DFT results

Crystal & Space group & Theory & Result \\
\hline
Ba4Sb6O19 & I23 & r2SCAN & quadrupole coupling size (Sb) 61.1 MHz; highest NQR line (Sb) 16.8 MHz \\
Mg2Ag3Ga2 & Immm & r2SCAN & quadrupole coupling size (Ga) 32.3 MHz; highest NQR line (Ga) 16.8 MHz \\
C20H14O2S2 & C2/c & r2SCAN+rVV10 & quadrupole coupling size (S) 28.1 MHz; highest NQR line (S) 14.6 MHz \\
VPd9Bi2 & P4/mmm & r2SCAN & quadrupole coupling size (Bi) 44.1 MHz; highest NQR line (Bi) 7.35 MHz \\
EuPtIn & Pnma & r2SCAN & quadrupole coupling size (In) 161 MHz; highest NQR line (In) 26.6 MHz \\
SrCaGaSn & Amm2 & r2SCAN & quadrupole coupling size (Ca) 0.611 MHz; highest NQR line (Ca) 0.124 MHz; field gradient Vzz (Ga) -1.75 ×10²¹ V/m²; field gradient's asymmetry (Ga) 0.18; quadrupole coupling size (Ga) 7.22 MHz; highest NQR line (Ga) 3.63 MHz \\
CsRbAg2I4 & I222 & r2SCAN+rVV10 & quadrupole coupling size (Rb) 5.60 MHz; highest NQR line (Rb) 3.02 MHz; field gradient Vzz (Ag) -15.6 ×10²¹ V/m²; field gradient's asymmetry (Ag) 0.01; field gradient Vzz (I) 35.0 ×10²¹ V/m²; field gradient's asymmetry (I) 0.15 \\
CaPd4Si3 & P4/mmm & r2SCAN & quadrupole coupling size (Pd) 13.3 MHz; highest NQR line (Pd) 3.89 MHz \\